formula & space group & method & bulk modulus B [GPa] \\
\hline
ordered W0.75Mo0.25Te2 & #25 & MACE-MPA-0+D3(BJ) (machine-learned potential) & 45 \\